Within r2SCAN+rVV10, orthorhombic InSI (indium thioiodide) [Pmmn] is found to have an electron effective mass along the a axis of 0.27 m_0, an electron effective mass along b of 0.62 m_0 and a c-axis electron effective mass of 3.5 m_0.
Within DFT (r2SCAN), orthorhombic Cu$_2$O (red copper oxide) [Imma] is found to have a DOS at the Fermi level of 0.005 per eV per atom.
Within r2SCAN+rVV10, Sr2SnS4 [Ama2] is found to have a density of states effective mass for electrons of 0.52 m_0, a CB effective density of states at 300 K of 9.3e+18 cm⁻³, an energy separation between the two lowest conduction bands of 0.25 eV, a hole effective mass of 2.2 m_0, a density of states effective mass of holes of 5.0 m_0 and a valence-band effective DOS at 300 K of 2.8e+20 cm⁻³.
AgC2S2O6F6 [P-1] was studied in r2SCAN+rVV10, where its magnetic moment equals 0.0 μB/atom.
tetragonal Mg1 Ni6 V1 [P4/mmm] was studied in DFT (r2SCAN), where its CIELAB lightness L* equals 87, its a* coordinate in CIELAB color space equals -1, its CIE 1976 b* coordinate equals 2 and its chroma C* equals 2.
tetragonal Mg1 Pd14 Ta1 [P4/mmm] was studied in DFT (r2SCAN), where its real part ε$_1$ of the complex permittivity for 633 nm light equals -10 and its imaginary relative permittivity (2nk) at 633 nm equals 29.
triclinic In(IO$_3$)$_2$(OH)·H$_2$O [P$\bar{1}$] was studied in r2SCAN+rVV10, where its hull distance equals 6 meV atom⁻¹, its cohesive energy per atom equals 3.39 eV atom⁻¹, its mass density equals 4.76 g/cm^3 and its formation energy with SOC equals -0.858 eV atom⁻¹.
Sc6Rh5In [Immm] was studied in DFT (r2SCAN), where its Sc 3d orbital occupancy per atom equals 1.8, its centre of gravity of the occupied Sc 3d states with respect to the Fermi energy equals -2.44 eV, its Rh 4d orbital occupancy per atom equals 8.4, its centre of gravity of the occupied Rh 4d states with respect to the Fermi energy equals -2.78 eV, its In 5s orbital occupancy per atom equals 1.2 and its centre of gravity of the occupied In 5s states with respect to the Fermi energy equals -6.43 eV.